Crystal; Symmetry; Method; Static permittivity
BaSiF6; R-3; r²SCAN; 9.2